AgO4VZn (I-4), Co substituting for Zn (Co_Zn), assuming phase equilibrium with the bulk decomposition products by r²SCAN with HSE06 band edges (remark: further charges may be stable) => formation energy with Fermi level in mid gap 0.92 eV
F4La2Te (10-14) surface (R-3m), terminated by F over F and La, from the bulk band edges by r2SCAN meta-GGA => ionization potential 4.9 eV
AgF5Pt (13-1) surface (C2/c), terminated by a half-occupied layer of F over F, a half-occupied layer of F and F by r2SCAN meta-GGA => surface energy 0.3 J/m²
Au3Rb3Sb2 (01-15) surface (R-3m), terminated by a half-occupied layer of Au over Sb, from the bulk band edges by r²SCAN+rVV10 => electron affinity 2.3 eV
hafnium oxide (HfO2), F hopping between interstitial positions, polar orthorhombic, q = -1 by r2SCAN meta-GGA (remark: this method missed its lab check) => migration barrier (along [1 0 0]) 0.84 eV
Mo3V2W2 (001) surface (C2/m), terminated by a half-occupied layer of Mo over V by r2SCAN meta-GGA => tensile surface stress averaged over directions 2.5 N/m
Ag2CdSSe3Si (Cm), In substituting for Cd (In_Cd) by r²SCAN+rVV10 with HSE06 band edges => transition level above valence band (+1/-1) 1.22 eV, transition level below conduction band (+1/-1) 0.30 eV
carbon (C) (Fd-3m), Ge-O pair (Ge_C–O_C) by r2SCAN meta-GGA => lowest energy found relative to the nearest pair (charge +2, 2.52 Å apart) 1.74 eV, lowest energy found relative to the nearest pair (charge +2, 2.95 Å apart) 1.64 eV, lowest energy found relative to the nearest pair (charge +2, 3.56 Å apart) 1.93 eV
CuHoS2 (100) surface (Pnma), terminated by CuS over Ho, from the bulk band edges by r2SCAN meta-GGA (remark: 4f levels left out) => electron affinity 4.3 eV
α-quartz silica, C-Mg pair (C_O–Mg_Si) by r2SCAN meta-GGA (remark: C_O–Mg_Si(-3) may not be converged) => transition level above valence band (-2/-3) 5.53 eV
BaV3O8 (P21/m), (001) surface, ending in O over O and V by r²SCAN+U => surface energy 0.5 J/m²
CuSiTi (001) surface (Pnma), terminated by Cu over Si by r2SCAN meta-GGA => surface energy 2.2 J/m²
scheelite-type YVO4 (I41/a), Zr on Y's site by HSE06 hybrid DFT (remark: further charges may be stable) => transition level above valence band (+1/0) 3.08 eV, transition level below conduction band (+1/0) 1.32 eV
BF6InV (P1) by r²SCAN+U+rVV10 => computed layer band gap 2.09 eV
SRO (SrRuO3) (C222_1), neutral Ru vacancy (V_Ru), ruthenium chemical potential at its upper limit by r2SCAN meta-GGA => defect formation energy 1.2 eV
fibrous red phosphorus (P), H interstitial (H_i), optimal growth conditions for forming the defect by r²SCAN+rVV10 with HSE06 band edges => formation energy with Fermi level at valence band top (charge +1) 0.03 eV, formation energy with Fermi level at valence band top (charge 0) 1.73 eV, formation energy with Fermi level at valence band top (charge -1) 3.16 eV